Calculated properties

Crystal	Space group	Case	Method	Result
K$_2$VS$_2$F	P$\bar{3}$m1	-	HSE06 hybrid DFT	theoretical band gap E$_g$ 1.66 eV
IrAu2Sn6	Immm	119Sn Mössbauer spectrum	r2SCAN meta-GGA	site-averaged isomer shift δ$_{IS}$ (CaSnO$_3$ or SnO$_2$ reference) 2.32 mm/s
SrIr$_2$GaSi (strontium iridium gallium silicide)	P4/nmm	-	r2SCAN meta-GGA	Fermi-level density of states g(E$_F$) in the presence of SOC 0.34 per eV per atom
TiTaTe$_4$ (titanium tantalum telluride)	P$\bar{3}$m1	-	r2SCAN+rVV10	electric field gradient V$_{zz}$ at Ti -2.96 ×10²¹ V/m²; η$_Q$(Ti) 0.00; size of the Ti NMR quadrupolar coupling C$_Q$ 17.7 MHz; highest nuclear quadrupole resonance frequency of titanium 3.79 MHz; electric field gradient V$_{zz}$ at Ta -20.3 ×10²¹ V/m²; η$_Q$(Ta) 0.00
Zr2Pd2CuAgIn2	P-4m2	-	r2SCAN meta-GGA	electronic density of states at the Fermi level N(E$_F$) 0.37 per eV per atom
SrLaCu$_2$O$_5$ (strontium lanthanum copper oxide)	P4/mmm	-	r2SCAN meta-GGA	maximum integrated spin magnetization within an atomic sphere 0.63 μ_B
Na$_3$Hg$_2$IrO$_6$ (sodium mercury iridium oxide)	C2/m	-	HSE06 hybrid DFT	theoretical band gap E$_g$ 0.82 eV
Mn-Co-Ir-Al compound Mn$_2$Co$_3$IrAl$_2$	P$\bar{4}$m2	-	r2SCAN meta-GGA	distance between the nearest manganese and cobalt atoms 2.46 Å; distance between the nearest cobalt and aluminum atoms 2.47 Å; distance between the nearest iridium and aluminum atoms 2.53 Å